Task: estimate the B2GP-PLYP-D3(BJ)//ωB97X-D3(BJ) result for the gas-phase dissociative electron attachment e⁻ + C2F3I → CF2CI + F⁻ (parent molecule: trifluoroiodoethylene) (remark: not checked against measurements).
Answer: thermochemical threshold energy at 0 K 1.48 eV